Simulation summary

Calculations on Ni substituting for C ($\mathrm{Ni_{C}}$) in 4H-SiC (P6$_{3}$mc, hexagonal) (on the 2a site with 4 Si neighbours at a mean 1.89 Å) with r2SCAN meta-GGA yield a distance from the Ni atom to its nearest neighbour, Si (charge +2) of 2.11 Å and a displacement of the Ni atom from the lattice site (charge +2) of 1.31 Å.